{"formula": "rock-salt barium sulfide", "case": "at 1 GPa", "xc": "r2SCAN", "T_m [K]": 2531, "expt.": "BaS (Fm-3m) at ambient pressure: melting point 2227 °C"}